DFT results

LiAg2CrO3 (P42/mnm) / PBE+U / cell parameter a 9.575 Å / lattice constant c 4.227 Å
rhombohedral ScBiSe2Te (R3m, rhombohedral) / SCAN / computed lowest direct bandgap 0.658 eV